Q: What does DFT (PBEsol) give for CoVO4 in Cmmm (+2% biaxial strain in the (100) plane)?
A: The mean atomic volume is 9.3 Å³/atom.

Q: What does r2SCAN meta-GGA give for AuRhSe₂ in P6₃/mmc, No. 194?
A: The mass per unit volume is 8.640 g/cc, the average nearest-neighbour interatomic distance is 2.436 Å, the length of lattice vector a is 3.721 Å, the cell length c is 14.68 Å and the average nearest-neighbor distance at the 4-coordinate Se site is 2.469 Å.

Task: estimate the PET-OMat-S (machine-learned potential) result for AgCr₄Te₈Zn in F4̄3m, No. 216 (remark: without LO-TO splitting).
Answer: highest-frequency Γ mode without LO–TO splitting 241 1/cm

Task: estimate the HSE06+D3(BJ) result for BrCa₂CrO₃ in P4/nmm, No. 129 (remark: not the ground state; doubtful: it includes the strain energy of another functional's geometry).
Answer: enthalpy of formation -2.72 eV per atom

Q: What does DFT (PBEsol) give for Cd₂O₈SiSn₂ in C2/m, No. 12?
A: The mean atomic volume is 12.9 Å³/atom.

Task: estimate the rev-vdW-DF2 result for ruthenium tetroxide in C2/c, No. 15 (+1.5% axial strain along [100] at fixed cross-section).
Answer: strong-absorption onset (α = 10 μm⁻¹) 2.563 eV, reflectance at 589 nm 25.71 %, index of refraction at 589 nm 3.058, k (589 nm) 0.000, index of refraction at 193 nm 1.772 and k (193 nm) 0.760

Q: What does HSE06 hybrid DFT give for AgRhSnTi in F4̄3m, No. 216?
A: The mean atomic volume is 16.6 Å³/atom.

Q: What does r2SCAN meta-GGA give for BrCa₂H₃ in P3̄m1, No. 164 (uniaxially strained by +0.8% along [0001])?
A: The mean atomic volume is 15.1 Å³/atom.

Task: estimate the HSE06 hybrid DFT result for S₅SeSn₂W in P3m1, No. 156.
Answer: DOS near E_F (about ±0.2 eV) 0.095 states/eV per atom

Task: estimate the rev-vdW-DF2 result for H2Mg2O3 in P-3m1.
Answer: elastic stiffness constant C33 86.70 GPa, elastic stiffness constant C44 15.69 GPa and ν (Hill average) 0.250

Task: estimate the DFT-LDA result for vanadium monoxide in P6̄2m, No. 189 (lattice fixed to that of TiO).
Answer: DOS near E_F (about ±0.2 eV) 1.256 states/eV per atom, spin polarization P close to the Fermi level 29.25 % and maximum site-projected spin moment 0.718 μB

Task: estimate the DFT-LDA result for AlCu₅NiRu in Pmm2, No. 25 (P = 8 GPa).
Answer: DOS near E_F (about ±0.2 eV) 0.735 states/eV per atom

Q: What does PET-OMat-S (machine-learned potential) give for NbNi₂Ti₃ in P4/mmm, No. 123?
A: The bulk modulus K is 141 GPa.

Q: What does DFT (PBEsol) give for CaIn₆Pd in P4/mmm, No. 123?
A: The calculated bandgap is 0.00 eV.

Task: estimate the DFT (PBEsol) result for AgAu₃Pd₂₀ in I4/mmm, No. 139 (uniaxially strained by +0.8% along [110]).
Answer: mean atomic volume 14.9 Å³/atom

Task: estimate the optPBE-vdW result for Hf2OsAl3 in P63/mmc.
Answer: calculated bandgap 0.00 eV